{"formula": "MgPbSeS", "sg": "P1", "xc": "HSE06", "formation enthalpy [eV/atom]": -0.98}